Simulation summary

Q: What does ωB97M-V/SMD//B3LYP-D4 give for the first intermediate in the aqueous cleavage of the In-O bond of InF2(H2O)-OIn(OH)2(H2O) (a cluster model of In2O3) by H2O2 (keeping its O-O bond) (3 further explicit waters, etchant at 1 mol/L, a path on which the metal first binds the new group; at this point: with the bond whole and a new group other than water on the metal)?
A: The Wiberg bond index of the In–O bond to the leaving group is 0.37, the IAO net charge q(In) of the central atom is 1.61 e and the IAO atomic charge on the departing O atom is -0.90 e.

Task: estimate the ωB97M-V/SMD//B3LYP-D4 result for the first intermediate in the aqueous cleavage of the In-O bond of In(OH)2(H2O)-OSi(OH)3 (a cluster model of a silicate of In) by HCl (3 further explicit waters, etchant at 1 mol/L, its parts already together, a path on which the metal first binds the new group; at this point: with the bond whole and a new group other than water on the metal).
Answer: Wiberg bond index of the In–O bond to the leaving group 0.41, IAO net charge q(In) of the central atom 1.45 e, IAO atomic charge on the departing O atom -1.05 e and Wiberg bond index of the newly formed In–Cl bond 0.66

Task: estimate the ωB97M-V/SMD//B3LYP-D4 result for the first transition state in the aqueous cleavage of the In-O bond of In(OH)F(H2O)-OIn(OH)2(H2O) (a cluster model of In2O3) by HF2⁻ (3 further explicit waters, etchant at 1 mol/L, a path on which the metal first binds the new group; at this point: In-F forms).
Answer: Wiberg bond index of the In–O bond to the leaving group 0.38, IAO net charge q(In) of the central atom 1.61 e, IAO atomic charge on the departing O atom -0.90 e and Wiberg bond order (WBO) of the forming indium–fluorine bond 0.11

Q: What does ωB97M-V/SMD//B3LYP-D4 give for the first transition state in the aqueous cleavage of the In-O bond of In(OH)2(H2O)-OSi(OH)3 (a cluster model of a silicate of In) by F⁻ (3 further explicit waters, etchant at 1 mol/L, a path on which the metal first binds the new group; at this point: In-F forms)?
A: The Wiberg bond index of the In–O bond to the leaving group is 0.41.